Simulation summary

With r2SCAN+rVV10, we obtain for triclinic Ag2Te2Se3 (space group P-1) a mean Bader basin volume (Ag) of 20.4 Å³, a mean Bader basin volume (Te) of 29.9 Å³ and a mean Bader basin volume (Se) of 25.6 Å³.

With r2SCAN+rVV10, we obtain for tetragonal Ba2Pd3ZnSb4 (space group P-4m2) a nearest neighbours (Pd–Sb) of 2.70 Å, a nearest neighbours (Zn–Sb) of 2.76 Å and a nearest neighbours (Ba–Sb) of 3.58 Å.

With hybrid DFT (HSE06), we obtain for monoclinic Bi3GaSb2O11 (space group Pc) a computed least direct gap of 4.32 eV, a computed band gap with spin-orbit coupling of 3.88 eV and a computed least direct gap with spin-orbit coupling of 3.91 eV.

With DFT (r2SCAN), we obtain for hexagonal Sn5Sb (space group P6/mmm) an interband ε2 (3 eV) of 6.1 and an interband ε2 (5 eV) of 4.6.

With r2SCAN+U, we obtain for layered LiFe(SO4)(OH) a field gradient Vzz (Li) of -0.079 ×10²¹ V/m², a field gradient's asymmetry (Li) of 0.64, a quadrupole coupling size (Li) of 0.076 MHz, a highest NQR line (Li) of 0.041 MHz, a field gradient Vzz (Fe) of 15.1 ×10²¹ V/m² and a field gradient's asymmetry (Fe) of 0.51.

Calculations on tetragonal RbTlCaBr4 (space group I4mm) with r2SCAN+rVV10 yield a band centre from the valence band top (filled shells, Br 4p) of -1.01 eV.

Calculations on tetragonal CaPd5Sn (space group P4/mmm) with DFT (r2SCAN) yield an interband ε2 (0.5 eV) of 18, an interband ε2 (0.75 eV) of 23, an interband ε2 (1 eV) of 26, an interband ε2 (1.25 eV) of 20, an interband ε2 (1.5 eV) of 22 and an interband ε2 (2 eV) of 20.

With DFT (r2SCAN), we obtain for Ba2Pd4Ge3As (space group P-4m2) a states at the Fermi level per eV per atom of its element (Ba 5d) of 0.46, a states at the Fermi level per eV per atom of its element (Pd 4d) of 0.28, a states at the Fermi level per eV per atom of its element (Ge 4s) of 0.041, a states at the Fermi level per eV per atom of its element (Ge 4p) of 0.68, a states at the Fermi level per eV per atom of its element (As 4s) of 0.019 and a states at the Fermi level per eV per atom of its element (As 4p) of 0.30.

Calculations on monoclinic SiS2 (silicon(IV) sulfide) (space group P2_1/c) with r2SCAN+rVV10 yield a hole density of states mass of 4.3 m_e, an effective density of valence states at 300 K of 2.2e+20 per cm³ and a distance to the next valence band of 0.00 eV.

With DFT (r2SCAN), we obtain for tetragonal RhPd15Cu4 (space group P4/mmm) a nearest neighbours (Pd–Cu) of 2.71 Å, a nearest neighbours (Pd–Pd) of 2.71 Å and a nearest neighbours (Rh–Pd) of 2.73 Å.

Calculations on cubic LiScPdAl (space group F-43m) with DFT (r2SCAN) yield a states at the Fermi level per eV per atom of its element (Sc 3d) of 1.45, a states at the Fermi level per eV per atom of its element (Pd 4d) of 0.26 and a states at the Fermi level per eV per atom of its element (Al 3p) of 0.97.

Calculations on hexagonal Nb6MnAs2 (space group P-62m) with DFT (r2SCAN) yield a field gradient Vzz (Mn) of 3.82 ×10²¹ V/m², a field gradient's asymmetry (Mn) of 0.02, a quadrupole coupling size (Mn) of 30.5 MHz, a highest NQR line (Mn) of 9.15 MHz, a field gradient Vzz (As) of 1.31 ×10²¹ V/m² and a field gradient's asymmetry (As) of 0.01.